DFT results

Formula & Space group & measured & Functional & Result \\
\hline
Mg2Ti3N5 & R-3m & - & r2SCAN & density 4.49 g/cm3; formation energy with respect to competing phases -2 meV/atom; cohesive energy per atom 5.79 eV per atom; N(E$_{F}$) 0.15 per eV per atom \\
Mn$_{3}$Cr$_{2}$As$_{3}$ & I4/mmm, #139 & - & r2SCAN & density 6.06 g/cm3; formation energy with respect to competing phases 59 meV/atom; cohesive energy per atom 3.47 eV per atom; N(E$_{F}$) 0.32 per eV per atom \\
gadolinium niobate (GdNbO$_{4}$) & C2/c, #15 & - & r2SCAN & density 6.85 g/cm3; formation energy with respect to competing phases -113 meV/atom; cohesive energy per atom 7.05 eV per atom \\
GaBe$_{8}$Co & R3m, #160 & - & r2SCAN & density 3.84 g/cm3; formation energy with respect to competing phases 91 meV/atom; cohesive energy per atom 3.82 eV per atom; N(E$_{F}$) 0.25 per eV per atom \\
ZnNb$_{2}$Zr$_{2}$ & I4/mmm, #139 & - & r2SCAN & density 7.49 g/cm3; formation energy with respect to competing phases 9 meV/atom; cohesive energy per atom 5.25 eV per atom; N(E$_{F}$) 1.11 per eV per atom \\
rock-salt lead polonide & - & density 9.6 g/cm³ (halite) & r2SCAN+rVV10 & density 9.54 g/cm3; formation energy with respect to competing phases -143 meV/atom; cohesive energy per atom 3.11 eV per atom \\
CuNi$_{3}$Fe$_{4}$ & I4/mmm, #139 & - & r2SCAN & density 8.50 g/cm3; formation energy with respect to competing phases 36 meV/atom; cohesive energy per atom 4.61 eV per atom; N(E$_{F}$) 0.52 per eV per atom \\
Hg2TeF5 & Cm & - & LDA & density 7.44 g/cm3; N(E$_{F}$) 0.05 per eV per atom \\
W2IrB6 & Cmcm & - & r2SCAN & density 12.32 g/cm3; formation energy with respect to competing phases -13 meV/atom; cohesive energy per atom 7.03 eV per atom; N(E$_{F}$) 0.17 per eV per atom \\
Zr2FeNiSb2 & I-42d & - & r2SCAN & density 7.95 g/cm3; cohesive energy per atom 4.98 eV per atom \\
Zn$_{3}$Tl$_{2}$S$_{4}$ & Ibam, #72 & - & r2SCAN & density 5.89 g/cm3; formation energy with respect to competing phases 67 meV/atom; cohesive energy per atom 3.00 eV per atom \\
MoNb$_{4}$ScB$_{12}$ & P6/mmm, #191 & - & r2SCAN & density 6.41 g/cm3; formation energy with respect to competing phases 51 meV/atom; cohesive energy per atom 6.83 eV per atom; N(E$_{F}$) 0.32 per eV per atom \\